{"compound": "Ni3ZnTa2O9 (nickel zinc tantalum oxide)", "space_group": "P3c1, no. 158", "method": "DFT-r2SCAN", "maximum local spin moment [μB]": 1.680}
{"compound": "Sc2GaAlO6 (scandium gallium aluminum oxide)", "space_group": "R3, no. 146", "system": "in the Sc2InAlO6 lattice", "method": "HSE03", "computed direct gap Eg,dir [eV]": 4.997}
{"compound": "Ru4RhCo3", "space_group": "Pmm2", "system": "-2% biaxial strain in the (001) plane", "method": "SevenNet-l3i5 (machine-learned potential)", "volume per atom [Å3/atom]": 12.8}
{"compound": "Sc2InGa2N5 (scandium indium gallium nitride)", "space_group": "R-3m, no. 166", "method": "DFT-PBE", "electron band mass [mₑ]": 0.34}
{"compound": "TiTaC2 (titanium tantalum carbide)", "space_group": "R3m, no. 160", "method": "PET-OMAD-S (machine-learned potential)", "volume per atom [Å3/atom]": 13.4}
{"compound": "MgV6Ge6 (magnesium vanadium germanide)", "space_group": "P6/mmm, no. 191", "method": "DFT-PBE", "lattice parameter along the a axis [angstrom]": 5.211, "lattice parameter c [angstrom]": 8.552}
{"compound": "InGa6AlN8", "space_group": "P-42m", "system": "+1.2% biaxial strain in the (001) plane", "method": "DFT-PBE", "lattice parameter along the a axis [angstrom]": 4.648, "lattice parameter c [angstrom]": 9.047, "ρ [g/cm^3]": 5.710, "average nearest-neighbor distance [angstrom]": 1.970, "minimum first-shell distance around N [angstrom]": 1.916, "d_max from N to its first coordination shell [angstrom]": 2.142}
{"compound": "Rb3Cl2Br", "space_group": "P-6m2", "method": "DFT-PBE", "formation energy [eV/atom]": -1.89}
{"compound": "Co-Ni-Al compound CoNiAl2", "space_group": "P4/mmm, no. 123", "method": "DFT-PBEsol", "lattice parameter along the a axis [angstrom]": 2.827, "lattice parameter c [angstrom]": 5.755, "ρ [g/cm^3]": 6.194, "average nearest-neighbor distance [angstrom]": 2.457, "minimum first-shell distance around Ni [angstrom]": 2.475, "d_max from Ni to its first coordination shell [angstrom]": 2.475}
{"compound": "V2MnCoSb2 (vanadium manganese cobalt antimonide)", "space_group": "R3m, no. 160", "method": "MACE-MPA-0 (machine-learned potential)", "volume per atom [Å3/atom]": 16.5}
{"compound": "CoPt2Al", "space_group": "R3m", "method": "rSCAN", "net magnetization [μB/atom]": 0.47}
{"compound": "In2AlP2As", "space_group": "Imm2", "system": "on the lattice of In2GaP2As", "method": "mBJ", "electron band mass [mₑ]": 0.14}